At the DFT-PBE level, Mn2NCl in R-3m, rhombohedral (remark: not the ground state) shows an enthalpy of formation of -0.2 eV atom⁻¹.

According to DFT-PBEsol, Mg2Zn2S3Se in Pm, monoclinic (remark: doubtful: it includes the strain energy of another functional's geometry) has an enthalpy of formation of -1.0 eV atom⁻¹.

According to DFT-PBEsol, Be3MnAu3Ag in R3, rhombohedral has an enthalpy of formation of 0.0 eV atom⁻¹.

According to PET-OMAD-S (machine-learned potential), a sheet of MoSSe (+1.2% biaxial strain in its plane) (remark: without LO-TO splitting) has a highest Γ-point phonon frequency of 424 cm^-1.

At the rigid-ion Morse (force field) level, Ba3ZrSn2O9 in P4/mmm shows a wavenumber of the lowest-lying optical phonon at the Brillouin zone centre (negative if imaginary) of 81.50 cm^-1.

According to DFT-PBE, ZrSi2O6 in C222, orthorhombic (at 12 GPa) has a b lattice parameter of 9.192 Å, a mass per unit volume of 3.154 g/cm3, an average nearest-neighbour interatomic distance of 1.648 Å and a mean Zr-site bond distance (CN = 4) of 1.945 Å.

At the DFT-r2SCAN level, IrCu in R-3m, rhombohedral shows an enthalpy of formation of 0.1 eV atom⁻¹.

At the DFT-PBE level, RuNi in R-3m, rhombohedral (+2% biaxial strain in the (0001) plane) shows an electronic DOS in a window of about ±0.2 eV centered on the Fermi energy of 1.457 states/eV per atom, an energy difference ΔE with respect to the unstrained lattice of 15.71 meV per atom and a mean in-plane stress σ_∥ (positive = tensile) of 9.798 GPa.

According to DFT-PBEsol, MgCd5S6 in P3m1 (on the lattice of MgCd5Se6) (remark: without LO-TO splitting) has a highest Γ-point phonon frequency of 306 cm^-1.

According to DFT-PBEsol, NaCl-type CdTe (remark: doubtful) has an average nearest-neighbour interatomic distance of 2.993 Å.

According to PBE+D3(BJ), NbWS2Se2 in P-6m2, hexagonal has a cell parameter a of 3.274 Å, a unit cell dimension c of 12.40 Å, a mass per unit volume of 7.192 g/cm3 and an average nearest-neighbour interatomic distance of 2.501 Å.

According to PBE+D3(BJ), ordered AlTe0.5Se0.5 in R3m, rhombohedral has an atomic volume of 27 Å³/atom.

According to DFT (LDA), ScTaO4 in P-4m2, tetragonal has an enthalpy of formation of -3.5 eV atom⁻¹.

According to PET-OMat-S (machine-learned potential), YScO3 in P3m1, trigonal has an atomic volume of 13 Å³/atom.

At the DFT-PBE level, Ti3AlO6 in R3, rhombohedral shows an electronic DOS in a window of about ±0.2 eV centered on the Fermi energy of 0.590 states/eV per atom.

According to WC, NbP in I41md, tetragonal (-3% uniaxial strain along [110]) has an atomic volume of 15 Å³/atom.

At the DFT-PBEsol level, BaO6BrCl in Cc, monoclinic (+1.6% biaxial strain in the (010) plane) (remark: doubtful) shows a hole effective mass (harmonic mean over directions) of 6.668 m_0.

According to PBE+D3(BJ), Mo2SSe3 in P-3m1 has a cell parameter a of 3.244 Å, a unit cell dimension c of 25.15 Å, a mass per unit volume of 6.679 g/cm3 and an average nearest-neighbour interatomic distance of 2.486 Å.

At the DFT-PBE level, GaLuO3 in C2/m, monoclinic shows a calculated energy band gap of 2.9 eV.

At the PET-MAD-S 1.6 (machine-learned potential) level, Ba4Bi2PN in Amm2, orthorhombic shows an enthalpy of formation of -0.8 eV atom⁻¹.

According to DFT-HSE06, HfZrTi2O8 in Cm, monoclinic has a calculated smallest valence-to-conduction band gap at the same k-point of 5.126 eV.

At the DFT-PBEsol level, Cu2CoSnSe4 in C2, monoclinic shows a magnetic moment of 0.0 Bohr magnetons per atom.

At the DFT-PBE level, RuCo2NiSi8 in R3m (+0.75% biaxial strain in the (0001) plane) shows an atomic volume of 14 Å³/atom.

At the DFT-PBE level, InAlO3 in R32 shows a cell parameter a of 5.240 Å, a unit cell dimension c of 13.76 Å, a mass per unit volume of 5.777 g/cm3 and an average nearest-neighbour interatomic distance of 1.991 Å.

According to MACE-MPA-0 (machine-learned potential), GeSn6C in Pm, monoclinic has an incompressibility of 40 GPa.

At the DFT-PBEsol level, ZrGe2SiO8 in C2, monoclinic shows a cell parameter a of 7.405 Å, a b lattice parameter of 7.347 Å, a unit cell dimension c of 7.464 Å, a mass per unit volume of 3.211 g/cm3, an average nearest-neighbour interatomic distance of 1.714 Å and a conventional unit cell angle β of 90.51 degrees.

At the DFT-r2SCAN level, Zr2CS MAX phase in P63/mmc (+1.2% biaxial strain in the (11-20) plane) shows an electronic DOS in a window of about ±0.2 eV centered on the Fermi energy of 0.198 states/eV per atom, an energy difference ΔE with respect to the unstrained lattice of 5.011 meV per atom and a mean in-plane stress σ_∥ (positive = tensile) of 4.264 GPa.

According to DFT-PBEsol, ZrGeO4 in I-4m2, tetragonal has an enthalpy of formation of -2.5 eV atom⁻¹.

According to PBE+D2, VSi in Pnma, orthorhombic has an electronic DOS in a window of about ±0.4 eV centered on the Fermi energy of 0.905 states/eV per atom.

According to DFT-PBE, MnIrSi in Pnma has an enthalpy of formation of -0.5 eV atom⁻¹.

At the PBE+D3(BJ) level, ordered CaTe0.5Se0.5 in P4mm, tetragonal (P4mm order with 33% unlike pairs) shows an enthalpy of formation of -1.9 eV atom⁻¹.

According to SCAN, ferroelectric LiNbO3 in R3c (-1.5% biaxial strain in the (0001) plane) has a calculated energy band gap of 3.9 eV. Experiment gives unstrained LiNbO3 (R3c) an optical gap of 3.7 eV (single crystal).